Computed values

According to SevenNet-0+D3(BJ) (machine-learned potential), Li₄S₆SiSn in Cm has a formation enthalpy of -1.1 eV/atom.

At the HSE level, Cu₂Ni in C2/m shows an electronic DOS in a window of about ±0.2 eV centered on the Fermi energy of 0.313 states/eV per atom.

According to GGA-PBEsol, MgTaZn₂ in Fm-3m has an electronic DOS in a window of about ±0.2 eV centered on the Fermi energy of 0.899 states/eV per atom, an average band velocity magnitude at EF of 3.197 10⁵ m/s, a shear modulus (VRH average) of 32.80 GPa, a VRH Young's modulus of 89.53 GPa, a C11 of 123.3 GPa and a C12 of 103.6 GPa.

At the GGA-PBEsol level, antiperovskite Mn4N in Pm-3m (at 3 GPa) (remark: without LO-TO splitting) shows a highest-frequency Γ mode without LO–TO splitting of 667 cm^-1.

At the optB88-vdW level, SeSr₆Te₅ in C2/m shows a mean atomic volume of 36 Å³ per atom.

At the r²SCAN level, Cs₄Pt₂S₂SeTe in Cm shows a mean atomic volume of 32 Å³ per atom.

At the BEEF-vdW level, anti-CdI2-type ditantalum carbide shows an electronic DOS in a window of about ±0.2 eV centered on the Fermi energy of 0.241 states/eV per atom and an average band velocity magnitude at EF of 4.542 10⁵ m/s.

According to BEEF-vdW, Ti3CrN4 in Pm-3m has a mean atomic volume of 9 Å³ per atom.

At the r²SCAN level, BeHgZn3S5 in R3m (remark: without LO-TO splitting) shows a highest-frequency Γ mode without LO–TO splitting of 597 cm^-1.

At the GGA-PBEsol level, Se₂TeZn₃ in P3m1 shows a conduction-band effective mass of 0.08 m_e.

At the r2SCAN+rVV10 level, CuFe₂IO₆ in R3 shows a maximum spin magnetic moment on a single atom of 3.850 μ_B.

At the HSE level, AgCuHgSnTe4 in I-4 shows a conduction-band effective mass of 0.04 m_e.

According to PET-OMat-S (machine-learned potential), CsKNaSb in P-3m1 (-1.5% uniaxial strain parallel to [11-20]) (remark: without LO-TO splitting) has a highest-frequency Γ mode without LO–TO splitting of 146 cm^-1.

At the SOGGA11 level, Fe₆PbSi in P4/mmm shows an electronic DOS in a window of about ±0.2 eV centered on the Fermi energy of 0.941 states/eV per atom, a spin polarization near the Fermi level of -38.43 % and a maximum spin magnetic moment on a single atom of 2.647 μ_B.

At the HSE level, CuNiSr₂ in Amm2 shows a formation enthalpy of 0.0 eV/atom.

According to r2SCAN+SOC, As₂Ca₄HI in R-3m has a formation enthalpy of -1.3 eV/atom.